DFT results

When Au2Ba2SbAs in P-6m2 is calculated with r2SCAN+rVV10, the interband ε2 (3 eV) is 9.7 and the interband ε2 (5 eV) is 6.6.

We ran r²SCAN on Cu4PdEr in F-43m and found that its interband ε2 (3 eV) is 11 and its interband ε2 (5 eV) is 9.2.

We ran r²SCAN on TaNb2Sb in P42/mmc and found that its interband ε2 (0.5 eV) is 87, its interband ε2 (0.75 eV) is 55, its interband ε2 (1 eV) is 40, its interband ε2 (1.25 eV) is 35, its interband ε2 (1.5 eV) is 37 and its interband ε2 (2 eV) is 26.

When CoNi6Cu2 in P-6m2 is calculated with r²SCAN, the interband ε2 (3 eV) is 11 and the interband ε2 (5 eV) is 4.9.

When TaAgAu4 in P4/mmm is calculated with r²SCAN, the interband ε2 (0.5 eV) is 60, the interband ε2 (0.75 eV) is 58, the interband ε2 (1 eV) is 53, the interband ε2 (1.25 eV) is 32, the interband ε2 (1.5 eV) is 28 and the interband ε2 (2 eV) is 13.

When Y6GeAs2Te3 in C2/m is calculated with r2SCAN+rVV10, the interband ε2 (3 eV) is 8.1 and the interband ε2 (5 eV) is 9.9.

When Pt4Na3Ge4 in I-43m is calculated with r²SCAN, the interband ε2 (0.5 eV) is 16, the interband ε2 (0.75 eV) is 22, the interband ε2 (1 eV) is 18, the interband ε2 (1.25 eV) is 27, the interband ε2 (1.5 eV) is 24 and the interband ε2 (2 eV) is 12.

When La2ScInO in P4/mmm is calculated with r²SCAN, the interband ε2 (3 eV) is 9.6 and the interband ε2 (5 eV) is 5.1.